DFT results

- Rb<sub>2</sub>ZrCl<sub>4</sub>F<sub>2</sub> (C2/m, #12): r2SCAN+rVV10 electron DOS mass m<sub>de</sub> 5.6 mₑ, electron effective density of states (Nc) at 300 K 3.3e+20 cm⁻³, energy separation to the next conduction band 0.85 eV, effective hole mass 3.1 mₑ, hole DOS mass m<sub>dh</sub> 3.6 mₑ, effective density of states in the valence band at 300 K 1.7e+20 cm⁻³
- CsCrP2O2Se5 (P1): r2SCAN+rVV10 electron DOS mass m<sub>de</sub> 5.3 mₑ, electron effective density of states (Nc) at 300 K 3e+20 cm⁻³, separation between the lowest conduction band and the next one of the same spin 0.21 eV, effective hole mass 5.7 mₑ, hole DOS mass m<sub>dh</sub> 6.3 mₑ, effective density of states in the valence band at 300 K 4e+20 cm⁻³
- BiO2 (C2/c): DFT (r2SCAN) electron DOS mass m<sub>de</sub> 1.3 mₑ, electron effective density of states (Nc) at 300 K 3.9e+19 cm⁻³, energy separation to the next conduction band 1.26 eV, effective hole mass 3.1 mₑ, hole DOS mass m<sub>dh</sub> 8.2 mₑ, effective density of states in the valence band at 300 K 5.9e+20 cm⁻³
- Lu<sub>2</sub>Si<sub>2</sub>O<sub>7</sub> (lutetium pyrosilicate) (P4<sub>3</sub>2<sub>1</sub>2, #96): DFT (r2SCAN) electron DOS mass m<sub>de</sub> 0.49 mₑ, electron effective density of states (Nc) at 300 K 8.5e+18 cm⁻³, energy separation to the next conduction band 0.40 eV, effective hole mass 6.8 mₑ, hole DOS mass m<sub>dh</sub> 19 mₑ, effective density of states in the valence band at 300 K 2.2e+21 cm⁻³